formula; functional; calculated Eg^KS(zinc-blende phase) − Eg^KS(initial phase) [eV]; relative change in volume on going to the zincblende phase [%]
rocksalt SrPo; the relaxation of a second structure type (r²SCAN); 0.53; 37.0